{"compound": "intermetallic SrCaRhGa", "system": "(11-20) film, approximately 11 Å thick, indexed in the unit cell of the ordered structure", "method": "DFT (r2SCAN)", "work function [eV]": 3.0}